Relaxed structures from a DFT study of the aqueous cleavage of the Ge-Ge bond of Ge(GeH3)(OH)2-GeH3 (a cluster model of germanium) by HF2⁻; 3 further explicit waters

They can include metastable forms and fragments. Learned potentials proposed many of the starting structures.

The reactants' complex (2 F, 3 Ge, 15 H and 5 O atoms, charge -1, singlet), relaxed in B3LYP-D4 in a continuum of water:
25
pbc="F F F"
O -0.268 0.848 1.041
Ge 0.769 0.888 -0.467
O 0.326 -0.608 -1.419
Ge 3.043 0.677 0.4
Ge 0.101 2.746 -1.905
F -2.988 -1.539 1.944
F -2.899 0.398 0.698
O 0.875 -2.828 0.117
O -2.42 -0.488 -1.833
O -0.228 -1.598 2.29
H -1.236 0.794 0.849
H 0.559 -1.431 -0.919
H 4.036 0.618 -0.776
H 3.378 1.891 1.286
H 3.159 -0.613 1.234
H 0.663 2.528 -3.322
H -1.435 2.831 -1.966
H 0.664 4.059 -1.331
H -2.966 -0.639 1.368
H 0.497 -2.451 0.954
H 1.826 -2.91 0.287
H -1.443 -0.586 -1.759
H -2.674 -0.15 -0.947
H -0.145 -0.687 1.913
H -1.195 -1.75 2.262

The products' complex (2 F, 3 Ge, 15 H and 5 O atoms, charge -1, singlet), relaxed in B3LYP-D4 in a continuum of water:
25
pbc="F F F"
O 0.546 0.426 1.057
Ge 0.661 -1.341 0.91
O -0.36 -1.968 -0.408
Ge 2.931 -2.213 0.964
Ge 1.323 0.949 -2.488
F -0.238 -1.924 2.387
F -1.872 1.379 0.89
O -2.528 -0.272 2.887
O -1.211 3.484 -0.56
O -2.491 -0.37 -0.93
H 2.076 -0.237 -1.866
H -1.15 -1.394 -0.607
H 2.883 -3.641 0.407
H 3.388 -2.195 2.428
H 3.792 -1.294 0.091
H 1.554 2.21 -1.636
H -0.181 0.639 -2.55
H 1.85 1.201 -3.914
H -0.384 0.785 0.987
H -1.795 -0.909 2.822
H -2.333 0.376 2.168
H -0.377 3.224 -0.979
H -1.465 2.7 -0.011
H -2.301 0.344 -0.261
H -2.315 0.042 -1.789

An intermediate (2 F, 3 Ge, 15 H and 5 O atoms, charge -1, singlet), relaxed in B3LYP-D4 in a continuum of water:
25
pbc="F F F"
O 0.505 -0.699 -1.702
Ge -0.423 -0.399 -0.011
O -1.379 0.995 -0.764
Ge -1.551 -2.558 0.045
Ge 1.493 0.311 1.327
F -1.602 0.072 1.677
F -0.776 -1.224 -3.621
O 2.223 1.44 -2.209
O 0.256 3.099 -1.278
O -1.103 -1.114 3.968
H 1.135 0.029 -1.92
H -2.02 1.283 -0.094
H -3.072 -2.341 -0.08
H -1.085 -3.486 -1.096
H -1.267 -3.251 1.391
H 2.823 0.197 0.552
H 1.596 -0.555 2.599
H 1.295 1.78 1.755
H -0.198 -0.977 -2.749
H 1.587 2.114 -1.859
H 2.888 1.343 -1.511
H 0.485 3.486 -0.42
H -0.378 2.365 -1.066
H -1.29 -0.67 3.101
H -0.143 -1.239 3.965

An intermediate (2 F, 3 Ge, 15 H and 5 O atoms, charge -1, singlet), relaxed in B3LYP-D4 in a continuum of water:
25
pbc="F F F"
O 0.315 0.26 2.035
Ge -0.156 -1.35 1.394
O -1.367 -1.108 0.082
Ge 1.754 -2.799 0.962
Ge 0.599 -0.987 -2.605
F -1.249 -1.981 2.666
F -1.885 1.789 2.477
O -0.871 2.797 -1.193
O -2.554 1.311 0.259
O 1.398 1.709 -0.13
H -0.464 0.82 2.271
H -0.891 -1.124 -0.806
H 2.346 -3.184 2.324
H 1.215 -4.016 0.204
H 2.734 -1.979 0.118
H 0.372 -0.27 -4.017
H 1.85 -0.06 -2.203
H 1.519 -2.157 -3.19
H -2.225 1.596 1.467
H -0.904 3.74 -0.973
H -0.014 2.469 -0.812
H -1.987 1.898 -0.319
H -2.184 0.395 0.129
H 1.067 1.216 0.655
H 1.584 1.017 -0.795
